gaseous HfBr(NMe2), name: bromo(dimethylamido)hafnium
functional: r²SCAN-D4//ωB97X-D3(BJ)
remark: the spin-orbit correction may lower a closed shell slightly too much
triplet energy relative to the singlet (without ZPE): 0.27 eV

gaseous ZrCp2Me⁻, singlet, anion of: bis(cyclopentadienyl)(methyl)zirconium
functional: PBE0-D3(BJ)//ωB97X-D3(BJ)
remark: a ground state's spin is unsure
triplet energy relative to the singlet (without ZPE): -0.09 eV

gaseous MoH(CO)4⁺, singlet, cation of: tetracarbonylhydridomolybdenum
functional: ωB97M-V//ωB97X-D3(BJ)
triplet energy relative to the singlet (without ZPE): 0.24 eV

gaseous IrOF2⁺, singlet, cation of: difluorooxoiridium
functional: PBE0-D3(BJ)//ωB97X-D3(BJ)
triplet energy relative to the singlet (without ZPE): 0.20 eV

gaseous Rh(CO)(PH3)⁺, singlet, cation of: carbonyl(phosphine)rhodium
functional: PBE0-D3(BJ)//ωB97X-D3(BJ)
remark: a ground state's spin is unsure
triplet energy relative to the singlet (without ZPE): 0.21 eV

gaseous RhOF2⁺, singlet, cation of: difluorooxorhodium
functional: B2GP-PLYP-D3(BJ)//ωB97X-D3(BJ)
remark: a ground state's spin is unsure
triplet energy relative to the singlet (without ZPE): 0.84 eV
electronic energy of the quintet relative to the singlet: 1.59 eV

gaseous ScF, name: scandium monofluoride
functional: PBE0-D3(BJ)//ωB97X-D3(BJ)
triplet energy relative to the singlet (without ZPE): -0.01 eV

gaseous ZrCl(NH2)2⁻, singlet, anion of: diamidochlorozirconium
functional: B2GP-PLYP-D3(BJ)//ωB97X-D3(BJ)
triplet energy relative to the singlet (without ZPE): 0.51 eV

gaseous HfI(NMe2), name: (dimethylamido)iodohafnium
functional: r²SCAN-D4//ωB97X-D3(BJ)
triplet energy relative to the singlet (without ZPE): 0.22 eV

gaseous WMe5⁺, singlet, cation of: pentamethyltungsten
functional: B2GP-PLYP-D3(BJ)//ωB97X-D3(BJ)
triplet energy relative to the singlet (without ZPE): 0.72 eV

gaseous W(CO)2(N2), name: dicarbonyl(dinitrogen)tungsten
functional: r²SCAN-D4//ωB97X-D3(BJ)
triplet energy relative to the singlet (without ZPE): 0.42 eV

gaseous IrO2Cl2⁺, singlet, cation of: dichlorodioxoiridium
functional: PBE0-D3(BJ)//ωB97X-D3(BJ)
triplet energy relative to the singlet (without ZPE): 0.25 eV

gaseous ZrMe3⁻, singlet, anion of: trimethylzirconium
functional: B2GP-PLYP-D3(BJ)//ωB97X-D3(BJ)
triplet energy relative to the singlet (without ZPE): 0.48 eV

gaseous HfH2, name: hafnium dihydride
functional: PBE0-D3(BJ)//ωB97X-D3(BJ)
triplet energy relative to the singlet (without ZPE): 0.16 eV

gaseous IrOF, name: fluorooxoiridium
functional: r²SCAN-D4//ωB97X-D3(BJ)
triplet energy relative to the singlet (without ZPE): 0.65 eV

gaseous Rh(C2H4)(CO)⁺, singlet, cation of: carbonyl(ethylene)rhodium
functional: ωB97M-V//ωB97X-D3(BJ)
remark: a ground state's spin is unsure
triplet energy relative to the singlet (without ZPE): 0.06 eV